DFT results

CuGaO2 (space group R3m), at 3 GPa; PBE; ΔV/V: -2.942 %
Na2ScBiSb (space group P4/nmm), at 0.5 GPa; PBEsol; ΔV/V: -2.041 %
HfSi3C2Ge2 (space group P3m1), at 12 GPa; PBE; ΔV/V: -7.792 %
AgCuSn (space group I4mm), at 8 GPa; r²SCAN; ΔV/V: -7.127 %
BaCuSnO4 (space group I4mm), at 2.5 GPa; PBEsol; ΔV/V: -1.859 %
Sr2H2ClBr (space group P4mm), at 4 GPa; PBEsol; ΔV/V: -8.030 %
TiRuO3 (space group R3c), at 10 GPa; r²SCAN; ΔV/V: -3.850 %
ordered Mg0.5Zn0.5SnO2 (space group P4/nmm), at 3 GPa; PBE+D3(BJ); ΔV/V: -6.283 %
Pb5C3Ge2 (space group P3m1), at 4.5 GPa; r²SCAN; ΔV/V: -8.220 %
Pb2TiSiO6 (space group P4/mmm), at 7.5 GPa; PBE; ΔV/V: -3.673 %
ZnAl2P2I2 (space group R3m), at 3 GPa; rVV10; ΔV/V: -8.396 %
RuCo2NiSi8 (space group P4/mmm), at 6 GPa; PBEsol; ΔV/V: -3.001 %
SiC (space group P3m1), at 2 GPa; rev-vdW-DF2; ΔV/V: -2.179 %
In2Ga2N3As (space group P3m1), at 2 GPa; r2SCAN+D3(BJ); ΔV/V: -2.782 %
ordered Sn0.75Si0.75Ge0.5C (space group P3m1), at 10 GPa; PBE; ΔV/V: -8.649 %
Fe2Co2N (space group P4/mmm), at 7.5 GPa; PBE; ΔV/V: -3.343 %
ordered Hf0.5Ti0.5O2 (space group I-4m2), at 15 GPa; PBE; ΔV/V: -7.276 %
Cu2CdSnO4 (space group I4mm), at 5 GPa; r2SCAN+D3(BJ); ΔV/V: -5.493 %
Au2HgSn (space group P-6m2), at 0.5 GPa; LDA; ΔV/V: -0.506 %
ThAu2 (space group P6/mmm), at 4.5 GPa; r²SCAN; ΔV/V: -3.663 %
Ta2NbWRu4 (space group P4mm), at 2 GPa; r²SCAN; ΔV/V: -0.766 %
Ge2BiGaS5 (space group P3m1), at 6 GPa; rev-vdW-DF2; ΔV/V: -9.391 %
ordered Sr0.5Ca0.5TiO3 (space group P4/mmm), at 2.5 GPa; PBE; ΔV/V: -1.396 %
hexagonal close-packed Y, at 4.5 GPa; PBEsol; ΔV/V: -9.068 %